Calculations on the oxidative addition IrCl(CO)2(g) + H2O(g) → IrH(OH)Cl(CO)2(g) with ωB97X-D3(BJ) yield a r(O···H) in the product (cleaved bond) of 2.93 Å, an O–H Mayer bond order in the product (broken bond) of 0.04, a new Ir–O bond length in the product of 1.94 Å, a MBO of the newly formed Ir–O bond in the product of 0.90, a new Ir–H bond length in the product of 1.54 Å and a MBO of the newly formed Ir–H bond in the product of 0.90.
Calculations on the TS of the oxidative addition Co(CO)2(NO)(g) + CH3OH(g) → CoH(CH3O)(CO)2(NO)(g) (on the singlet potential energy surface) with ωB97X-D3(BJ) (remark: spin-contaminated) yield a d(O–H) of the breaking bond of 1.67 Å, an order of the breaking oxygen-hydrogen bond from Mayer analysis of 0.17, a distance between the Co and O atoms of the bond being made of 1.95 Å, a Mayer bond order (MBO) of the Co–O bond being formed of 0.66, a distance between the Co and H atoms of the bond being made of 1.45 Å and a Mayer bond order (MBO) of the Co–H bond being formed of 0.66.
Calculations on the oxidative addition PtCl2(CO)(g) + CH3OH(g) → PtH(CH3O)Cl2(CO)(g) with ωB97X-D3(BJ) yield a r(O···H) in the product (cleaved bond) of 2.72 Å, an O–H Mayer bond order in the product (broken bond) of 0.07, a new Pt–O bond length in the product of 1.91 Å, a MBO of the newly formed Pt–O bond in the product of 0.82, a new Pt–H bond length in the product of 1.51 Å and a MBO of the newly formed Pt–H bond in the product of 0.90.
With ωB97X-D3(BJ), we obtain for the gas-phase reaction Si(CH3)3(OCH3) + Si(O)(OSiH3)3 → Si(CH2)(CH3)2(OCH3) + Si(OH)(OSiH3)3 (second reactant: a molecular model of a non-bridging oxygen, which is an Si-O radical; surface modeled: silica) a distance between the newly bonded O and H atoms in the second product of 0.96 Å, a Mayer bond order of the second product's new oxygen–hydrogen bond of 0.93 and a partial atomic charge (Hirshfeld) of the reaction-center O in product 2 of -0.31 e.
With ωB97X-D3(BJ), we obtain for the gas-phase reaction Si(OCH3)3(CH2CH2CH3) + Si(O)(OSiH3)3 → Si(OCH3)3(CHCH2CH3) + Si(OH)(OSiH3)3 (second reactant: a molecular model of a non-bridging oxygen, which is an Si-O radical; surface modeled: silica) a distance between the newly bonded O and H atoms in the second product of 0.96 Å, a Mayer bond order of the second product's new oxygen–hydrogen bond of 0.93 and a partial atomic charge (Hirshfeld) of the reaction-center O in product 2 of -0.31 e.
Calculations on the transition state of the gas-phase oxidative addition RhCp + H2O → RhHCp(OH) (on the singlet potential energy surface) with ωB97X-D3(BJ) yield a d(O–H) of the breaking bond of 1.34 Å, an order of the breaking oxygen-hydrogen bond from Mayer analysis of 0.37, a distance between the Rh and O atoms of the bond being made of 2.06 Å, a Mayer bond order (MBO) of the Rh–O bond being formed of 0.49, a distance between the Rh and H atoms of the bond being made of 1.60 Å and a Mayer bond order (MBO) of the Rh–H bond being formed of 0.60.
With ωB97X-D3(BJ), we obtain for the gas-phase oxidative addition MoCp(CO)(NO) + H2O → MoHCp(OH)(CO)(NO) a r(O···H) in the product (cleaved bond) of 3.49 Å, an O–H Mayer bond order in the product (broken bond) of 0.00, a new Mo–O bond length in the product of 2.03 Å, a MBO of the newly formed Mo–O bond in the product of 0.98, a new Mo–H bond length in the product of 1.70 Å and a MBO of the newly formed Mo–H bond in the product of 0.79.
With ωB97X-D3(BJ), we obtain for the oxidative addition CuCl(g) + H2O(g) → CuH(OH)Cl(g) (remark: a species has a lower, rearranged form; a species is a high-lying triplet, not what would really form) a r(O···H) in the product (cleaved bond) of 2.71 Å, an O–H Mayer bond order in the product (broken bond) of 0.05, a new Cu–O bond length in the product of 1.76 Å, a MBO of the newly formed Cu–O bond in the product of 1.00, a new Cu–H bond length in the product of 1.62 Å and a MBO of the newly formed Cu–H bond in the product of 0.61.
With ωB97X-D3(BJ), we obtain for the reactant complex of the gas-phase oxidative addition Ir(acac) + H2O → IrH(acac)(OH) (singlet; acac: acetylacetonate) an O–H separation for the bond that undergoes scission in the reaction of 0.97 Å, a Mayer bond index of the O-H bond that the reaction cleaves of 0.96, an Ir–O separation for the bond created by the reaction of 2.15 Å, a Mayer bond order (MBO) of the Ir–O bond created during the reaction of 0.35, an Ir–H separation for the bond created by the reaction of 2.53 Å and a Mayer bond order (MBO) of the Ir–H bond created during the reaction of 0.00.
With ωB97X-D3(BJ), we obtain for the reactant complex of the gas-phase oxidative addition Ir(acac)(CO) + CH3OH → IrH(CH3O)(acac)(CO) (singlet; acac: acetylacetonate) an O–H separation for the bond that undergoes scission in the reaction of 0.97 Å, a Mayer bond index of the O-H bond that the reaction cleaves of 0.93, an Ir–O separation for the bond created by the reaction of 2.11 Å, a Mayer bond order (MBO) of the Ir–O bond created during the reaction of 0.40, an Ir–H separation for the bond created by the reaction of 2.48 Å and a Mayer bond order (MBO) of the Ir–H bond created during the reaction of 0.00.
With ωB97X-D3(BJ), we obtain for the transition state of the gas-phase oxidative addition CoCp(CO) + H2O → CoHCp(OH)(CO) (singlet path) a d(O–H) of the breaking bond of 1.48 Å, an order of the breaking oxygen-hydrogen bond from Mayer analysis of 0.22, a distance between the Co and O atoms of the bond being made of 1.91 Å, a Mayer bond order (MBO) of the Co–O bond being formed of 0.78, a distance between the Co and H atoms of the bond being made of 1.46 Å and a Mayer bond order (MBO) of the Co–H bond being formed of 0.66.
With ωB97X-D3(BJ), we obtain for the gas-phase oxidative addition RhCl(PF3)2 + CH3OH → RhH(CH3O)Cl(PF3)2 (remark: a species has a lower, rearranged form) a r(O···H) in the product (cleaved bond) of 2.87 Å, an O–H Mayer bond order in the product (broken bond) of 0.03, a new Rh–O bond length in the product of 1.95 Å, a MBO of the newly formed Rh–O bond in the product of 0.69, a new Rh–H bond length in the product of 1.51 Å and a MBO of the newly formed Rh–H bond in the product of 0.90.
Calculations on the transition state of the gas-phase oxidative addition Ir(acac) + CH3OH → IrH(CH3O)(acac) (singlet path; acac: acetylacetonate) with ωB97X-D3(BJ) yield a d(O–H) of the breaking bond of 1.33 Å, an order of the breaking oxygen-hydrogen bond from Mayer analysis of 0.33, a distance between the Ir and O atoms of the bond being made of 2.06 Å, a Mayer bond order (MBO) of the Ir–O bond being formed of 0.55, a distance between the Ir and H atoms of the bond being made of 1.62 Å and a Mayer bond order (MBO) of the Ir–H bond being formed of 0.69.
With ωB97X-D3(BJ), we obtain for the entrance-channel complex of the gas-phase RhCl(CO) + H2O → RhH(OH)Cl(CO) oxidative addition (triplet state) an O–H separation for the bond that undergoes scission in the reaction of 0.98 Å, a Mayer bond index of the O-H bond that the reaction cleaves of 0.94, a Rh–O separation for the bond created by the reaction of 2.43 Å, a Mayer bond order (MBO) of the Rh–O bond created during the reaction of 0.21, a Rh–H separation for the bond created by the reaction of 2.59 Å and a Mayer bond order (MBO) of the Rh–H bond created during the reaction of 0.00.
Calculations on the transition state of the gas-phase oxidative addition Ir(acac)(CO) + CH3OH → IrH(CH3O)(acac)(CO) (singlet path; acac: acetylacetonate) with ωB97X-D3(BJ) yield a d(O–H) of the breaking bond of 1.40 Å, an order of the breaking oxygen-hydrogen bond from Mayer analysis of 0.30, a distance between the Ir and O atoms of the bond being made of 2.05 Å, a Mayer bond order (MBO) of the Ir–O bond being formed of 0.62, a distance between the Ir and H atoms of the bond being made of 1.60 Å and a Mayer bond order (MBO) of the Ir–H bond being formed of 0.72.
With ωB97X-D3(BJ), we obtain for the entrance-channel complex of the gas-phase NiCl2 + H2O → NiH(OH)Cl2 oxidative addition (triplet state) an O–H separation for the bond that undergoes scission in the reaction of 0.97 Å, a Mayer bond index of the O-H bond that the reaction cleaves of 0.96, a Ni–O separation for the bond created by the reaction of 2.04 Å, a Mayer bond order (MBO) of the Ni–O bond created during the reaction of 0.36, a Ni–H separation for the bond created by the reaction of 2.55 Å and a Mayer bond order (MBO) of the Ni–H bond created during the reaction of 0.00.